compound & case & functional & remark & relative energy with respect to the bulk rutile phase (P42/mnm) [meV per cation] & total energy of the uncleaved crystal relative to that of bulk rutile (space group P42/mnm) [meV per cation] \\
\hline
a free-standing (001) film of 5 cation layers cut from anatase (I41/amd) TiO2 & bare & one-shot HSE06 on r2SCAN+rVV10 orbitals and geometries & not checked against measurements; these methods wrongly put other TiO2 phases below rutile & 295.0 & -90.5 \\